Computed values

1. TiZrBa$_2$O$_6$ (space group P4/mmm, tetragonal), biaxially strained by +3% in the (001) plane: GGA-PBEsol lattice strain perpendicular to the (001) planes -1.574 %